Computed values

Task: estimate the DFT-PBEsol result for Ba5Se4Te in Immm.
Answer: lowest zone-centre optic mode frequency (negative when imaginary) 44.38 cm-1, one-third of the trace of the high-frequency dielectric tensor 5.679 and directionally averaged long-wavelength refractive index 2.383

Task: estimate the DFT (LDA) result for Cd2STe in I-42d (remark: without LO-TO splitting).
Answer: maximum zone-center phonon frequency (no LO-TO splitting) 299 cm-1